compound	space group	theory	result
TaW$_2$Cu	F$\bar{4}$3m, No. 216	PET-OMAD-S (machine-learned potential)	volume 15.3 Å^3/atom
zinc blende GeC	F$\bar{4}$3m, No. 216	PBEsol	Hill shear modulus 152.7 GPa; Hill-averaged Young's modulus 359.6 GPa; highest Γ-point phonon frequency of the simulation cell 747.0 cm⁻¹; ΔE$_{mix}$ vs. Fd$\bar{3}$m Ge and Fd$\bar{3}$m C 359.3 meV/atom; ν (Hill average) 0.178; polycrystalline longitudinal elastic wave velocity v$_l$ 8.115 km/s